Calculated properties

reaction SiH2Cl2* → SiH2Cl* + Cl* on Ru/Si-terminated CsCl-type RuSi(110) with 16.5 Ru per nm² preadsorbed, surface cell area 0.97 nm² / r2SCAN+rVV10//rev-vdW-DF2 (remark: not checked against measurements; the program warned about an electronic state; an adsorbed state may be short-lived; it may split as it lands; the surface itself rearranges) / reaction energy (each species adsorbed separately): -2.59 eV